DFT results

| Compound | Symmetry | Method | Magnetic moment per atom [μ_B/atom] |
|---|---|---|---|
| As2FeAlO6 | R3m | LAK | 0.5 |